| Formula | Space group | Case | Functional | Remark | Result |
|---|---|---|---|---|---|
| ScInS2 | P-3m1 | - | DFT-r2SCAN | - | formation energy -1.48 eV per atom |
| Sr2IrAl2 | C2/m | - | MACE-MPA-0 (machine-learned potential) | - | volume 27.0 Å³ per atom |
| CO2-III | Cmce | at 4 GPa | OFR2 | - | mean electron effective mass 0.75 electron masses |
| SnSiO$_4$ | P312, trigonal | (0001) biaxial strain, ε = +3% | DFT-r2SCAN | - | volume 20.3 Å³ per atom |
| AgCd$_2$AlTe$_4$ | I$\bar{4}$2m, tetragonal | - | DFT (LDA) | - | shear modulus (Hill average) 15.63 GPa; Young's modulus (Hill average) 42.55 GPa; elastic constant C11 64.47 GPa; elastic constant C12 44.81 GPa; elastic constant C13 44.67 GPa |
| HgZnSSe | R3m, rhombohedral | - | Stillinger-Weber (force field) | without LO-TO splitting | highest zone-center phonon frequency 425 cm⁻¹ |
| InNbS$_3$ | P2$_1$/m, monoclinic | - | rev-vdW-DF2 | - | density of states within about 0.2 eV of the Fermi level 0.205 states/eV per atom |
| MnFeRhGe | F$\bar{4}$3m, cubic | - | DFT-PBEsol | - | lattice constant a 5.818 Å; density 9.659 g/cm³; mean distance to the nearest neighbour 2.519 Å |
| NbVRu3Pb2 | R3m | - | PET-OMAD-S (machine-learned potential) | - | volume 17.3 Å³ per atom |
| Sr$_2$CuN$_2$O$_8$ | C2/m, monoclinic | - | DFT (LDA) | - | largest spin moment on one atom 0.000 μB |
| Ba2OHI | P-1 | P-1 order with 57% unlike pairs | DFT-PBEsol | doubtful: it relaxed to a cell whose proportions differ from the given one's by over 8% | volume 28.3 Å³ per atom |
| HgInTeI | P3m1, trigonal | (0001) biaxial strain, ε = +0.8% | r2SCAN+D3(BJ) | - | hole mass (harmonic mean over directions) 0.337 m_e; energy relative to the unstrained cell 0.680 meV/atom; mean in-plane stress, positive in tension 0.366 GPa |